Calculated properties

LaRu (P63/mmc), neutral C interstitial, 32-atom cell, from the pure elements by r2SCAN (remark: doubtful) => formation energy E_f 0.8 eV
TaPd5Al (P4/mmm), neutral Ta vacancy, 28-atom cell, from the pure elements by PET-OMat-S (machine-learned potential) => formation energy E_f 2.5 eV
Nb3TiC2Ge2 (P3m1), neutral Ti interstitial, 32-atom cell, from the pure elements by HSE06 (remark: doubtful: it includes the strain energy of another functional's geometry) => formation energy E_f 1.6 eV
monoclinic Gd2Si2O7 (gadolinium pyrosilicate) (#12), neutral O-site vacancy (site 3 of 3), vs. pure elements, 33 atoms/cell by HSE06 (remark: doubtful: it includes the strain energy of another functional's geometry) => formation energy E_f 6.2 eV